Computed values

PBEsol run on Cs2CrFeCl6 (space group No. 12) finished: mean distance from Cr to its 4 nearest neighbours = 2.407 Å, mean distance from Fe to its 4 nearest neighbours = 2.447 Å